DFT results

| Formula | Symmetry | Theory | Result |
|---|---|---|---|
| DyPd2Ge | Pnma | r2SCAN meta-GGA | principal EFG component V_zz at the Pd site -5.67 ×10²¹ V/m²; palladium electric field gradient (EFG) asymmetry parameter 0.52; magnitude of the Pd quadrupole coupling constant 90.5 MHz; maximum palladium nuclear quadrupole resonance (NQR) frequency 25.9 MHz; principal EFG component V_zz at the Ge site 5.25 ×10²¹ V/m²; germanium electric field gradient (EFG) asymmetry parameter 0.70 |
| barium neptunium selenide Ba₄NpSe₆ | R3̄c, #167 | r2SCAN+rVV10 | principal EFG component V_zz at the Se site 2.11 ×10²¹ V/m²; selenium electric field gradient (EFG) asymmetry parameter 0.77 |
| MgMnPa2O8 | C2 | r2SCAN meta-GGA | principal EFG component V_zz at the Mg site -1.22 ×10²¹ V/m²; magnesium electric field gradient (EFG) asymmetry parameter 0.16; magnitude of the Mg quadrupole coupling constant 5.88 MHz; maximum magnesium nuclear quadrupole resonance (NQR) frequency 1.76 MHz; principal EFG component V_zz at the Mn site -1.11 ×10²¹ V/m²; manganese electric field gradient (EFG) asymmetry parameter 0.97 |
| BaZn2Ga6 | P4/mmm | r2SCAN meta-GGA | principal EFG component V_zz at the Ba site -0.83 ×10²¹ V/m²; barium electric field gradient (EFG) asymmetry parameter 0.00; magnitude of the Ba quadrupole coupling constant 4.73 MHz; maximum barium nuclear quadrupole resonance (NQR) frequency 2.36 MHz; principal EFG component V_zz at the Zn site -3.73 ×10²¹ V/m²; zinc electric field gradient (EFG) asymmetry parameter 0.00 |
| VF₃·3H₂O | R3m, #160 | r2SCAN+U+rVV10 | principal EFG component V_zz at the V site 8.63 ×10²¹ V/m²; vanadium electric field gradient (EFG) asymmetry parameter 0.00; magnitude of the V quadrupole coupling constant 10.8 MHz; maximum vanadium nuclear quadrupole resonance (NQR) frequency 2.32 MHz; principal EFG component V_zz at the O site -13.6 ×10²¹ V/m²; oxygen electric field gradient (EFG) asymmetry parameter 0.61 |
| C₃H₁₂NNaO₈P₂ | P1̄, #2 | r2SCAN+rVV10 | principal EFG component V_zz at the Na site 0.74 ×10²¹ V/m²; sodium electric field gradient (EFG) asymmetry parameter 0.74; magnitude of the Na quadrupole coupling constant 1.87 MHz; maximum sodium nuclear quadrupole resonance (NQR) frequency 1.02 MHz; principal EFG component V_zz at the N site 2.26 ×10²¹ V/m²; nitrogen electric field gradient (EFG) asymmetry parameter 0.57 |
| Mo₂OF₈ | C2/m, #12 | r2SCAN+U+rVV10 | principal EFG component V_zz at the Mo site 11.9 ×10²¹ V/m²; molybdenum electric field gradient (EFG) asymmetry parameter 0.21; magnitude of the Mo quadrupole coupling constant 6.35 MHz; maximum molybdenum nuclear quadrupole resonance (NQR) frequency 1.89 MHz; principal EFG component V_zz at the O site 2.64 ×10²¹ V/m²; oxygen electric field gradient (EFG) asymmetry parameter 0.85 |
| LaPtGeO | P4/nmm, #129 | r2SCAN meta-GGA | principal EFG component V_zz at the La site 8.27 ×10²¹ V/m²; lanthanum electric field gradient (EFG) asymmetry parameter 0.00; magnitude of the La quadrupole coupling constant 41.2 MHz; maximum lanthanum nuclear quadrupole resonance (NQR) frequency 8.83 MHz; principal EFG component V_zz at the O site 0.28 ×10²¹ V/m²; oxygen electric field gradient (EFG) asymmetry parameter 0.00 |
| Ac2CoMnO6 | Fm-3m | r2SCAN+U | principal EFG component V_zz at the Co site 10.6 ×10²¹ V/m²; cobalt electric field gradient (EFG) asymmetry parameter 0.00; magnitude of the Co quadrupole coupling constant 108 MHz; maximum cobalt nuclear quadrupole resonance (NQR) frequency 23.2 MHz; principal EFG component V_zz at the Mn site -0.008 ×10²¹ V/m²; manganese electric field gradient (EFG) asymmetry parameter 0.00 |
| Hf₂PS₂ | R3̄m, #166 | r2SCAN+rVV10 | principal EFG component V_zz at the S site -0.20 ×10²¹ V/m²; sulfur electric field gradient (EFG) asymmetry parameter 0.00; magnitude of the S quadrupole coupling constant 0.333 MHz; maximum sulfur nuclear quadrupole resonance (NQR) frequency 0.167 MHz |
| barium bismuth selenide Ba₆BiSe₄ | Cmcm, #63 | r2SCAN+rVV10 | principal EFG component V_zz at the Bi site -30.6 ×10²¹ V/m²; bismuth electric field gradient (EFG) asymmetry parameter 0.54; magnitude of the Bi quadrupole coupling constant 312 MHz; maximum bismuth nuclear quadrupole resonance (NQR) frequency 50.8 MHz |
| Sr₂Ca₂Sb₂O | I4/mmm, #139 | r2SCAN+rVV10 | principal EFG component V_zz at the Sr site -0.51 ×10²¹ V/m²; strontium electric field gradient (EFG) asymmetry parameter 0.00; magnitude of the Sr quadrupole coupling constant 3.73 MHz; maximum strontium nuclear quadrupole resonance (NQR) frequency 0.622 MHz; principal EFG component V_zz at the Ca site -4.22 ×10²¹ V/m²; calcium electric field gradient (EFG) asymmetry parameter 0.07 |